reaction Ni(acac)2(g) + 4 SiH3Cl(g) → NiSi2(s) + 2 SiCl2(g) + 3 C2H2(g) + 4 CO(g) + 10 H2(g), acac: acetylacetonate by RPBE//rev-vdW-DF2 (remark: this method missed its lab check, putting depositions too far uphill) -> reaction energy from total electronic energies 13.24 eV, Gibbs free energy change at 200 °C for gaseous reactants and products each at 1 bar 2.32 eV, Gibbs free energy change at 300 °C for gaseous reactants and products each at 1 bar 0.40 eV, Gibbs free energy change at 400 °C for gaseous reactants and products each at 1 bar -1.53 eV